Computed values

formula  space group  functional  remark  m$_e$* [m0]
Sr3CaS4  P4/mmm  r²SCAN+D3(BJ)-ATM  doubtful  0.42
orthorhombic IrPTe  Pca2$_1$  HISS  -  0.55
rhombohedral Be$_3$HgS$_3$Te  R3m  HSE06  -  0.24
triclinic HLi$_2$PS$_4$  P1  SG4  doubtful  1.32